First-principles data

- surface reaction NO_ads → N_ads + O_ads on the Si termination of PtSi(011) (cell parameters b < a < c): rev-vdW-DF2 (remark: this method missed its lab check) activation energy from the adsorbed reactant 0.44 eV